Crystal & Symmetry & System & Functional & Remark & Density of states within about 0.4 eV of the Fermi level [states/eV per atom] \\
\hline
La2Pd3Sn4Ti & C222, #21 & point defect In_Sn (site 2 of 3), 1 out of 12 & PBEsol & - & 0.582 \\
Nb2MoSe2Te4 & P3m1 & P substituting for Se (site 1 of 2), 1 in 8 & rev-vdW-DF2 & doubtful: the cells may differ in a second way, such as a distortion that only some of them made, so their differences needn't come from the stated change & 0.646 \\
CGe2Si5 & P3m1, #156 & point defect In_Si (site 3 of 5), 1 out of 20 & PBEsol & - & 0.141 \\
FeSi & Pm-3m & Mn substituting for Fe, 1 in 16 & PBEsol & doubtful: the average over energy may be far from the value at the Fermi level itself, and can even change the other way & 0.257 \\